{"formula": "cobalt blue (Al2CoO4)", "case": "(100) slab, terminated by half a plane of Co, with 2 O beneath", "xc": "r²SCAN+U", "on-site magnetic moment μ of the outermost Co atoms [μB]": 2.46}
{"formula": "MgCdTe2", "sg": "Pm", "case": "(10-1) surface, ending in half a plane of Cd over Te, from the bulk band edges", "xc": "r²SCAN+rVV10", "ionization potential [eV]": 5.2}
{"formula": "Mg3P8Si6", "sg": "P4332", "case": "P vacancy (V_P), 24e (0.11, 0.14, 0.38)", "xc": "r²SCAN with HSE06 band edges", "remark": "further charges may be stable", "E_ZPL (electron capture, initial charge +1) [eV]": 1.43, "E_rel (e⁻ capture at q = +1) [eV]": 1.06}
{"formula": "Ba6OSi2(001) slab", "sg": "P21/c", "case": "terminated by half a plane of O, with 2 Ba beneath", "xc": "r²SCAN", "vacuum work function [eV]": 2.1}